First-principles data

## La2TaN3O (Immm), (100) surface plane, slab thickness = 7.9 Å
PBEsol results
electron affinity: 2.08 eV